Simulation summary

Formula, Space group, System, Functional, Cubic forces at classical thermal displacements percent of harmonic, Four phonon percent of heat carrying phonons scattering, Tunnelling percent of conductivity
RbAuBr4 (rubidium tetrabromoaurate), P2_1/c, at 300 K, r2SCAN+rVV10, 22, 17, 34